In3SiN (space group Cmcm) by r2SCAN -> density of states within about 0.2 eV of the Fermi energy 0.374 states/eV per atom
HMnOBr (space group Pmc21), on the lattice of HMnOCl by evGW@r2SCAN -> calculated bandgap 5.2 eV
RbKCu4Cl4I2 (space group Pm) by r2SCAN -> formation enthalpy -1.1 eV per atom
Sr2AuGa (space group R3m) by HSE06 (remark: doubtful: it includes the strain energy of another functional's geometry) -> formation enthalpy -0.5 eV per atom